DFT-LDA predicts that Pt substituting for Co (site 2 of 2) in Co3NiSi8 (Pmmm) (1 in 6) has a density of states within about 0.4 eV of the Fermi energy of 0.226 states/eV per atom.
DFT (PBEsol) gives CsRbAgBiBr6 (P4mm) (remark: doubtful) a density of states within about 0.4 eV of the Fermi energy of 0.103 states/eV per atom.
DFT (r2SCAN) gives Au substituting for Ni in C15 HfNi2 (Fd-3m) (1 in 16) a density of states within about 0.4 eV of the Fermi energy of 0.688 states/eV per atom.
rev-vdW-DF2 predicts that Ta₅NbC₃ (P1, no. 1) has a density of states within about 0.4 eV of the Fermi energy of 0.310 states/eV per atom.
DFT (PBEsol) gives neutral antisite Ge on the Si sublattice (site 4 of 4) in ordered PtGe₀.₅Si₀.₅ (Pm, no. 6) (cell size N_atoms = 32) a density of states within about 0.4 eV of the Fermi energy of 0.259 states/eV per atom.
DFT-LDA predicts that a neutral Mo monovacancy (site 2 of 2) in ordered MoTaS₃.₅Se₀.₅ (P3m1, no. 156) (cell size N_atoms = 36) has a density of states within about 0.4 eV of the Fermi energy of 0.408 states/eV per atom.
vdW-DF-cx gives a Br dopant on a S site (site 1 of 4) in Mo₃ReS₈ (Pmm2, no. 25) (12.5% Br substitution) a density of states within about 0.4 eV of the Fermi energy of 0.447 states/eV per atom.
rVV10 predicts that a neutral Te vacancy (site 2 of 3) in MoVSTe3 (P3m1) (24-atom cell) (remark: doubtful: the average over energy may be far from the value at the Fermi level itself, and can even change the other way) has a density of states within about 0.4 eV of the Fermi energy of 0.469 states/eV per atom.
DFT (PBE) predicts that a neutral Pd monovacancy (site 2 of 2) in PdNiGe (Pmn2₁, no. 31) (cell size N_atoms = 24) has a density of states within about 0.4 eV of the Fermi energy of 0.429 states/eV per atom.
rSCAN predicts that ZrNbN₂ (P6̄m2, no. 187) has a density of states within about 0.4 eV of the Fermi energy of 0.374 states/eV per atom.
DFT (PBEsol) gives Ta₄Nb₂N₃ (Cm, no. 8) a density of states within about 0.4 eV of the Fermi energy of 0.379 states/eV per atom.
DFT (PBE) gives ordered TiTa₀.₅Nb₀.₅C₂ (P2/m, no. 10) a density of states within about 0.4 eV of the Fermi energy of 0.323 states/eV per atom.
DFT (PBEsol) gives ordered Sn₀.₂Ge₀.₈ (Cm, no. 8) a density of states within about 0.4 eV of the Fermi energy of 0.068 states/eV per atom.
DFT (PBEsol) predicts that a Ga dopant on a Zn site in CuZnO₂ (P3m1, no. 156) (11.1% Ga substitution) has a density of states within about 0.4 eV of the Fermi energy of 0.688 states/eV per atom.
DFT (PBE) gives Se substituting for S (site 3 of 6) in PdZrWS6 (Cm) (1 in 18) a density of states within about 0.4 eV of the Fermi energy of 0.203 states/eV per atom.
DFT-LDA predicts that neutral antisite Mn on the Co sublattice in LiMgPdSn-type MnFeCoSi (cell size N_atoms = 32) has a density of states within about 0.4 eV of the Fermi energy of 1.011 states/eV per atom, a spin polarization P close to the Fermi level of 17.56 %, a total spin magnetic moment of the cell of 27.35 μ_B and a maximum site-projected spin moment of 2.328 μ_B.
DFT (r2SCAN) predicts that a Sb dopant on a Si site (site 2 of 2) in PtPdSi₂ (Pmn2₁, no. 31) (6.25% Sb substitution) has a density of states within about 0.4 eV of the Fermi energy of 0.268 states/eV per atom.
DFT (PBEsol) gives FeNiB₂ (Pmn2₁, no. 31) a density of states within about 0.4 eV of the Fermi energy of 0.489 states/eV per atom.
revPBE predicts that ordered Sn₀.₂₅Si₀.₂₅Ge₀.₅ (P4̄m2, no. 115) has a density of states within about 0.4 eV of the Fermi energy of 0.053 states/eV per atom and a mixing energy relative to SiGe and SnGe in the F4̄3m structure of 48.48 meV atom⁻¹.
DFT (PBEsol) predicts that NbMoCo₄ (F4̄3m, no. 216) has a density of states within about 0.4 eV of the Fermi energy of 1.671 states/eV per atom.
GFN1-xTB (tight binding) predicts that neutral antisite Se on the Mo sublattice in TiMoS₃Se (P3m1, no. 156) (cell size N_atoms = 24) (remark: doubtful: it relaxed to a cell whose proportions differ from the given one's by over 8%) has a density of states within about 0.4 eV of the Fermi energy of 0.544 states/eV per atom.
DFT (r2SCAN) gives a B dopant on a C site (site 2 of 3) in Ta₄WC₅ (R3̄m, no. 166) (1 in every 20 substituted) a density of states within about 0.4 eV of the Fermi energy of 0.330 states/eV per atom.
r2SCAN+rVV10 gives a B dopant on a C site in GeSiCSn (P3m1, no. 156) (25% B substitution) a density of states within about 0.4 eV of the Fermi energy of 0.114 states/eV per atom.
DFT-LDA predicts that Cs₂CuF₆ (Fm3̄m, no. 225) (remark: doubtful: the average over energy may be far from the value at the Fermi level itself, and can even change the other way) has a density of states within about 0.4 eV of the Fermi energy of 0.323 states/eV per atom and a spin polarization P close to the Fermi level of 92.57 %.